crystal	symmetry	method	result
gadolinium gold germanide (Gd₂AuGe)	Amm2	r²SCAN	bulk elastic modulus 82 GPa
potassium tantalum telluride (KTaTe₃)	P6₃/mmc	r²SCAN	ΔH_f -0.66 eV atom⁻¹
NiMnH₂F₆	P2₁/c	r²SCAN+U	average volume per atom 11.5 Å^3/atom
lithium strontium silver telluride (LiSrAgTe₂)	P3m1	r²SCAN+rVV10, with polar phonons by Feynman's polaron	m_p* (large electron polaron) 0.206 m₀; large-polaron mass m_pol (holes) 0.543 m₀